Simulation summary

When a (100)-oriented surface of InGaSSe (Pmn21, orthorhombic) (9.7 Å thin film) is calculated with DFT (PBEsol), the surface energy is 0.6 J/m².
When an Ag-on-Zn substitution (site 2 of 3) in Zn2SiO4-V (on 1 of 8 sublattice sites) is calculated with AM05 (remark: doubtful: it includes the strain energy of another functional's geometry), the substitution energy is 3.9 eV.
We ran PBE0 on WMoSTe3 (P3m1, trigonal) and found that its theoretical widest gap near the Fermi level is 1.071 eV and its theoretical gap between filled and empty levels is 1.071 eV.
We ran HISS on Pt2Cu5Ge (Pbam, orthorhombic) and found that its density of states within about 0.4 eV of the Fermi level is 0.238 states/eV per atom.
When a neutral Ga vacancy defect (site 1 of 7) in Ga7P3As2Sb2 (P1, triclinic) (pure-element reservoirs, 28-atom supercell) is calculated with MS-PBEl (remark: doubtful: it includes the strain energy of another functional's geometry), the formation energy is 2.3 eV.
We ran DFT (PBEsol) on a neutral Ir-on-Ge antisite in Ca2Ir2GeSi (P4mm) (24-atom cell, from the pure elements) and found that its formation energy is 2.0 eV.
Experiment gives undoped Pb7Bi4Se13 (monoclinic, C2/m) a band gap of 0.29 eV. We ran DFT (r2SCAN) on a neutral Se vacancy defect (site 7 of 7) in Pb7Bi4Se13 (P-1, triclinic) (48-atom supercell) and found that its theoretical widest gap near the Fermi level is 0.434 eV and its theoretical gap between filled and empty levels is 0.434 eV.
When a Pd-on-Ti substitution (site 1 of 2) in BaTiO3 (C2221, orthorhombic) (on 1 of 6 sublattice sites) is calculated with hybrid DFT (HSE06) (remark: doubtful: it includes the strain energy of another functional's geometry), the substitution energy is 9.2 eV.
When a (010)-oriented surface of In5NP2As2 (Cm, monoclinic) (6.1 Å thin film) is calculated with DFT (r2SCAN), the electron affinity is 4.2 eV.
We ran HSEsol on a (010)-oriented surface of TaNb2Mo3 (Amm2, orthorhombic) (4.8 Å thin film) and found that its theoretical band gap is 0.0 eV.
We ran DFT (PBEsol) on an Al-on-Zn substitution in MgSc2Zn (P4mm, tetragonal) (on 1 of 8 sublattice sites) and found that its substitution energy is -0.1 eV.
We ran DFT (r2SCAN) on a neutral Zn vacancy defect in KZnSb (P-6m2, hexagonal) (pure-element reservoirs, 24-atom supercell) (remark: doubtful) and found that its formation energy is 1.4 eV.
When TiAg2Al9 (P4/mmm, tetragonal) is calculated with r²SCAN+D3(BJ)-ATM, the density of states within about 0.4 eV of the Fermi level is 0.388 states/eV per atom.
We ran DFT-LDA on a (11-20)-oriented surface of TiNb3C2P2 (P3m1, trigonal) (4.9 Å thin film) and found that its theoretical band gap is 0.0 eV.
When a (110)-oriented surface of AgAt (F-43m, cubic) (9.4 Å thin film) is calculated with DFT (r2SCAN), the ionization potential is 5.6 eV.
When F substituting for O in Zn2BiSbO6 (R-3) (1 in 18) is calculated with hybrid DFT (HSE06), the theoretical widest gap near the Fermi level is 2.216 eV and the theoretical gap between filled and empty levels is 0.000 eV.
We ran hybrid DFT (HSE06) on a Br-on-Te substitution (site 4 of 4) in a sheet of ZrTiSe2Te2 (on 1 of 12 sublattice sites) (remark: doubtful: it includes the strain energy of another functional's geometry) and found that its substitution energy is -0.8 eV.
When a Mn-on-Ti substitution (site 4 of 5) in Ti5GeSi2 (Ama2, orthorhombic) (on 1 of 20 sublattice sites) is calculated with DFT (PBEsol), the lattice constant a is 5.093 Å, the lattice constant b is 7.463 Å, the lattice constant c is 12.73 Å, the mean distance from the doped site to its 15 nearest neighbours is 2.951 Å and the change in volume per atom is -0.779 %.
We ran hybrid DFT (HSE06) on a (110)-oriented surface of MgYAuCu (F-43m, cubic) (9.5 Å thin film) and found that its theoretical band gap is 0.0 eV.
We ran hybrid DFT (HSE06) on an atomically thin sheet of TlCuSe (P4/nmm, tetragonal) (2-layer) and found that its electron affinity is 2.4 eV.
When a neutral As antisite on the In site (site 2 of 4) in In4Al3P3As4 (P1, triclinic) (42-atom supercell) is calculated with MVS, the theoretical widest gap near the Fermi level is 0.912 eV and the theoretical gap between filled and empty levels is 0.912 eV.
We ran DFT (PBEsol) on Hf6Fe5Ni (C2/m) and found that its density of states within about 0.4 eV of the Fermi level is 0.692 states/eV per atom.
When FePd4 (I4/m, tetragonal) is calculated with DFT-LDA, the density of states within about 0.4 eV of the Fermi level is 1.167 states/eV per atom, the spin polarisation near the Fermi level is -29.51 % and the largest spin moment on one atom is 3.165 μB.
We ran PET-OMat-S (machine-learned potential) on a neutral K vacancy defect in KAuSe2 (P4/mbm, tetragonal) (pure-element reservoirs, 32-atom supercell) and found that its formation energy is 2.6 eV.